Simulation summary

With r²SCAN linear response, we obtain for Li2ZrV2O5 (No. 12) (transition: Néel) a paramagnetic Curie temperature θp from linear-response theory of -1100 K.

Calculations on CoF2 (No. 122) (start: HSE06) with spin-polarised G0W0@HSE06 (with PBE+U's spin-orbit coupling added) yield an Eg (HSE06+G0W0+SOC) of 7.25 eV, a splitting between majority- and minority-spin CBMs (HSE06-based G0W0, SOC included) of 0.00 eV and a HSE06+G0W0+SOC energy of the lowest empty d level relative to the conduction band minimum of 2.22 eV.

With r²SCAN+rVV10, we obtain for NaNi2GeO6 (C2/m) a theoretical density of 4.47 g/cm³, a decomposition energy (negative if stable) of 30 meV/atom, a cohesive energy Ec of 4.66 eV atom⁻¹ and an electronic density of states at the Fermi level N(EF) of 0.28 per eV per atom.

With r²SCAN+rVV10, we obtain for K4CoNiP4 (C2/m) a largest local moment of 0.99 μB, a magnetisation μ0M of 0.00 T and a FM stabilisation energy against the most favourable competing order of -37.8 meV per magnetic atom.